DFT results

Within r2SCAN+rVV10, a surface O atom (bonded to Si, and to In of the adsorbate; accepting an H bond from O; 0.3 Å below the adsorbate-free surface's top heavy atom) beside the adsorbed product of the step O-H* + InMe3 → O-InMe2* + CH4 on α-quartz SiO2(10-10) with 7.6 vicinal silanols per nm² (coverage 0.76 per nm²) (remark: the product may have lower forms) is found to have a length of the O–Si bond of 1.59 Å, a substrate–adsorbate bond distance d(O–In) of 2.14 Å and a H···A hydrogen-bond length (accepted from O) of 1.59 Å.